- CoNiSi (F-43m, No. 216), lattice parameters set to PtNiSi values: DFT-PBE magnetic moment 0.6 μ_B/atom
- ZnV2P4O14 (P-1, No. 2): DFT-PBE magnetic moment 0.2 μ_B/atom
- CoAl2B6 (R-3m): DFT-PBE magnetic moment 0.2 μ_B/atom
- Co2CuAl (P4/mmm, No. 123): DFT-PBEsol magnetic moment 0.3 μ_B/atom
- CdMnSSe (Cm, No. 8), sheared by +1.2% between the [010] and [001] axes: DFT-r2SCAN magnetic moment 0.0 μ_B/atom
- CrMoO6 (P4/mmm, No. 123): DFT-PBE (remark: doubtful) magnetic moment 0.0 μ_B/atom
- NaCl-type gadolinium monosulfide: DFT-r2SCAN magnetic moment 0.0 μ_B/atom
- NaCl-type iron mononitride: DFT-HSE06 (remark: not the ground state) magnetic moment 2.2 μ_B/atom